Within r²SCAN+rVV10, FeCu3 (P4/mmm) is found to have a density of states within about 0.4 eV of the Fermi energy of 0.687 states/eV per atom and a maximum spin magnetic moment on a single atom of 3.050 μ_B. Within GGA-PBEsol, TaSTe (F-43m, No. 216) (same cell size and shape as ReSTe) (remark: doubtful) is found to have a density of states within about 0.4 eV of the Fermi energy of 0.640 states/eV per atom.